First-principles data

When BH2 adsorbed on Mo(110) precovered with 2.3 (Cp) per nm² (1.75 nm² cell) is calculated with rev-vdW-DF2, the shortest interfacial B–Mo bond, adsorbate B to surface Mo is 2.15 Å, the shortest interfacial H–Mo bond, adsorbate H to surface Mo is 2.11 Å and the r<sub>max</sub>(B–H), adsorbate-internal bonds is 1.25 Å.